hcp Tb [No. 194] by revPBE (remark: 4f moments left out) => spin moment of terbium 0.00 μB; vs experiment: ordered moment = 9.5 μB (hcp, for Tb, neutron diffraction)